With transition-state theory on rev-vdW-DF2//r2SCAN+rVV10, we obtain for the reaction GeCl4 → GeCl3* + Cl* on Si(100)-(2×1), with one H on each dimer atom (1.18 nm² cell, gas at 10 Pa) (remark: this method missed its lab check on sticking probabilities; with estimated vibrations) a log k (base 10, k in s⁻¹) for the surface reaction from the adsorbed state at 250 °C of -7.4.

With transition-state theory on optB88-vdW//r2SCAN+rVV10, we obtain for the reaction O-[C4H12NSi]* + AlMe3 → O-AlMe2* + [C4H12NSi]Me (AlMe3 = trimethylaluminium) at a full inhibitor layer of bis(dimethylamino)dimethylsilane (bound by SiMe2(NMe2)2 + H* → SiC4H12N* + C2H7N; 2.1 per nm²), less one molecule per cell, on amorphous SiO2 with 4.1 OH per nm² (1.45 nm² cell, gas at 10 Pa) (remark: not checked against measurements; one patch of a glass that a learned potential made; the reference layer relaxed to a lower form; the slab has a lower form; with estimated vibrations) a log k (base 10, k in s⁻¹) for the surface reaction from the adsorbed state at 250 °C of -6.7.